compound  space group  system  method  remark  result
CN2Nb3  P-6m2, hexagonal  point defect O_N (site 2 of 3), 1-in-16 replacement  HSE06 hybrid DFT  -  DOS within ~0.4 eV of EF 0.288 states/eV per atom
Ba3Fe2O9Ru  P-3m1, trigonal  -  HSE06 hybrid DFT  -  DOS within ~0.4 eV of EF 0.086 states/eV per atom; DOS spin polarization near EF 99.26 %; highest spin magnetic moment among all atomic sites 3.946 μB
Ca2Si3Zn6  P31m, trigonal  neutral point defect V_Ca, 33-atom simulation cell  GGA-PBEsol  -  DOS within ~0.4 eV of EF 0.265 states/eV per atom
CuAl2-type AgIn2  -  point defect Zr_In, 1-in-16 replacement  HSE06 hybrid DFT  -  DOS within ~0.4 eV of EF 0.374 states/eV per atom
Fe6ScSn6  P6/mmm, hexagonal  point defect Bi_Sn (site 3 of 3), 1-in-18 replacement  r2SCAN meta-GGA  -  DOS within ~0.4 eV of EF 0.478 states/eV per atom; DOS spin polarization near EF -16.56 %; net spin magnetization integrated over the cell 43.84 μB; highest spin magnetic moment among all atomic sites 2.717 μB
Fe8MgTa3  Cm, monoclinic  neutral point defect V_Fe (site 2 of 4), 36-atom simulation cell  N12  -  DOS within ~0.4 eV of EF 1.045 states/eV per atom; DOS spin polarization near EF -8.20 %; net spin magnetization integrated over the cell 32.62 μB; highest spin magnetic moment among all atomic sites 1.682 μB
Ge3Pt2W  Pmc21, orthorhombic  -  HSE06 hybrid DFT  -  DOS within ~0.4 eV of EF 0.176 states/eV per atom
MoTa3  P-1, triclinic  -  r2SCAN+SOC  -  DOS within ~0.4 eV of EF 1.006 states/eV per atom
MnP-type PW  Pnma, orthorhombic  point defect Zr_W, 1-in-16 replacement  GGA-PBEsol  -  DOS within ~0.4 eV of EF 0.466 states/eV per atom
GaPdRhTi  I-4m2, tetragonal  point defect Sn_Ga, 1-in-8 replacement  rev-vdW-DF2  -  DOS within ~0.4 eV of EF 0.615 states/eV per atom
Al4As4GaInP2  C2/m, monoclinic  -  HSE06 hybrid DFT  -  DOS within ~0.4 eV of EF 0.289 states/eV per atom
CoCuTi2  P4mm, tetragonal  -  GGA-PBEsol  -  DOS within ~0.4 eV of EF 0.951 states/eV per atom; DOS spin polarization near EF -13.75 %; highest spin magnetic moment among all atomic sites 1.142 μB
Pd2PtZr  P4/mmm, tetragonal  -  HISS  doubtful: the average over energy may be far from the value at the Fermi level itself, and can even change the other way  DOS within ~0.4 eV of EF 0.296 states/eV per atom
C4Hf6N3Nb  Cm, monoclinic  neutral point defect V_Hf (site 5 of 6), 42-atom simulation cell  GGA-PBEsol  -  DOS within ~0.4 eV of EF 0.225 states/eV per atom
PdSe2  Pa-3  Y substituting for Pd, 1 in 8  DFT-LDA  -  DOS within ~0.4 eV of EF 0.568 states/eV per atom
Bi5Se8  F-43m, cubic  -  GGA-PBEsol  -  DOS within ~0.4 eV of EF 0.422 states/eV per atom; Hill shear modulus 4.46 GPa; Hill-averaged Young's modulus 12.72 GPa; elastic constant C11 36.13 GPa; elastic constant C12 25.62 GPa; elastic constant C44 3.99 GPa
Pt3Se7TeZr  P3m1, trigonal  neutral point defect Zr_i, 36-atom simulation cell  r2SCAN+SOC  -  DOS within ~0.4 eV of EF 0.366 states/eV per atom
Co4MoNbTi6  I4/mmm, tetragonal  -  DFT-LDA  -  DOS within ~0.4 eV of EF 1.067 states/eV per atom
Ge2Nb5Sb  I4/mcm, tetragonal  -  rev-vdW-DF2  -  DOS within ~0.4 eV of EF 0.590 states/eV per atom
Ca2Cu2Sr  P4/mbm, tetragonal  point defect Na_Sr, 1-in-6 replacement  r2SCAN meta-GGA  -  DOS within ~0.4 eV of EF 0.654 states/eV per atom
InPdZr6  Pm-3, cubic  -  r2SCAN+SOC  -  DOS within ~0.4 eV of EF 1.016 states/eV per atom
BIr2NiSc  P4/mmm, tetragonal  neutral point defect Ni_Ir, 30-atom simulation cell  MGGAC  -  DOS within ~0.4 eV of EF 0.295 states/eV per atom
MgCu2-type Ni2Np  -  -  HSE06 hybrid DFT  -  DOS within ~0.4 eV of EF 0.403 states/eV per atom; DOS spin polarization near EF 9.50 %; highest spin magnetic moment among all atomic sites 3.405 μB
CuCo3Ni2S8  R3m  -  r2SCAN meta-GGA  -  DOS within ~0.4 eV of EF 0.455 states/eV per atom